## In5P3S3 (Cm)
HSE06 with spin-orbit coupling where it matters, over all directions results
electron effective mass m*: 0.16 m0